[r2SCAN] Al3 Ge4 Pr2 (space group Cmce): interband part of Im ε(ω) at a photon energy of 3 eV = 23, interband part of Im ε(ω) at a photon energy of 5 eV = 8.3